First-principles data

Crystal & Space group & Theory & Result \\
\hline
Sr5Au2N2 & C2/m & r²SCAN+rVV10 & EFG tensor eigenvalue Vzz for Au -11.0 ×10²¹ V/m²; gold electric field gradient (EFG) asymmetry parameter 0.05; magnitude of CQ(Au) 145 MHz; maximum gold nuclear quadrupole resonance (NQR) frequency 72.7 MHz \\
HfRhPtIn & No. 119 & DFT-r2SCAN & EFG tensor eigenvalue Vzz for Pt -7.15 ×10²¹ V/m²; platinum electric field gradient (EFG) asymmetry parameter 0.00 \\